Simulation summary

Task: estimate the DFT-PBEsol result for rock-salt-structured MgO with Mg-site Be substitution (4 in 16 f.u.) (one quasi-random cell, (111) film clamped to the lattice of NbN, space group P1, pseudocubic axes a ≤ b ≤ c) (remark: the same calculation in r2SCAN+rVV10 missed its lab check; the rock-salt cell is probably only metastable; the rock-salt cell is far from its ideal form; for one orientation of the dopants; r2SCAN+rVV10 missed a lab check of how strain shifts anatase's soft mode).
Answer: polar soft-mode frequency ωSM along a 638 cm⁻¹, soft-mode frequency along the b axis 173 cm⁻¹, soft phonon frequency for polarization along c 125 cm⁻¹, fraction of the a-axis ionic permittivity due to the soft mode 0.12, soft-mode fraction of the ionic dielectric constant along b 0.10 and soft-mode share of the c-axis lattice permittivity 0.40

Task: estimate the RPBE + Boltzmann transport result for Ta₃B₂ [P4/mbm] (remark: the same calculation in r2SCAN missed its lab check).
Answer: a-axis electron mean free path at 295 K, ρλ/ρph 15.1 nm, c-axis electron mean free path at 295 K, ρλ/ρph 16.2 nm, current-weighted average electronic mean free path in the a direction at 295 K 16.4 nm and current-weighted electron MFP along c at 295 K 17.0 nm